Simulation summary

zinc-blende InP (space group No. 216), Si<sub>In</sub>-H<sub>i</sub> complex, charge +1, spin 1/2, about C3v symmetry, nucleus: In with 4 P at 2.54 to 2.59 Å, 6.86 Å from the atom with the most spin, mean of 3 alike by r2SCAN on HSE06 geometries (remark: this charge is never the stable one) => ∫(ρ↑ − ρ↓) dV over the atom's Voronoi cell 0.017 electrons